DFT results

harmonic transition-state theory on r2SCAN+rVV10//rev-vdW-DF2 predicts that the reaction Mo(CH2CHCH2)Cp(CO)2* → Mo(cyclo[CCHCHCHCH])(CH2CHCH2)(CO)2* + H* on Mo(110) precovered with 1.1 (Cp) per nm² (1.75 nm² cell) (remark: the same calculation in rev-vdW-DF2 missed its lab check on clean surfaces' barriers; it may split as it lands; may be too fast, as any rise to the separated fragments isn't counted) has a log10 of the forward rate constant in s⁻¹ (200 °C) of 3.9, a log10 of the forward rate constant in s⁻¹ (300 °C) of 5.4 and a log10 of the forward rate constant in s⁻¹ (400 °C) of 6.5.